Task: estimate the PET-OMAD-S (machine-learned potential) result for Ag₄HfMg₅(110) (No. 123) (4.5 Å thick).
Answer: surface energy 1.01 J/m2